Simulation summary

Task: estimate the GGA-PBEsol result for Cu$_3$Mg$_3$P$_4$ [P-43m] (constrained to the Mg$_3$Cu$_3$As$_4$ lattice).
Answer: density of states within about 0.2 eV of the Fermi energy 0.536 states/eV per atom

Task: estimate the HSE06+D3 result for Cl$_2$Yb [P-3m1] (remark: doubtful: two programs disagree under rVV10; 4f levels left out).
Answer: computed E$_g$ (direct) 6.895 eV and harmonic mean of the directional hole effective masses 1.474 m_0

Task: estimate the HSE result for CuAgSi4As6 [Cm] (on the lattice of CuAgSi4P6) (remark: doubtful: a control may not isolate what it is meant to, or may not be quite as described).
Answer: computed band gap E$_g$ 0.5 eV

Task: estimate the GFN1-xTB (tight binding) result for Mo$_3$S$_8$V [Pmm2] (remark: doubtful: it relaxed to a cell whose proportions differ from the given one's by over 8%).
Answer: volume per atom 17 Å³/atom

Q: What does r²SCAN give for Mn$_3$MoPd$_{12}$ [P4/mmm] (at 3 gigapascals)?
A: The density of states within about 0.4 eV of the Fermi energy is 0.681 states/eV per atom, the spin polarisation of the electronic states near the Fermi level is 0.68 % and the largest on-site spin moment is 4.126 Bohr magnetons.

Q: What does HSE give for ThS [Fm-3m]?
A: The computed band gap E$_g$ is 0.0 eV.
Experiment gives ThS (Fm-3m) a band gap of 0 eV (a metal, no gap).

Task: estimate the GGA-PBEsol result for PbSnZn2Te4 [R3m].
Answer: density of states within about 0.2 eV of the Fermi energy 0.182 states/eV per atom

Q: What does BEEF-vdW give for BiSe$_4$V [C2/m]?
A: The net spin moment is 0.1 μ_B/atom.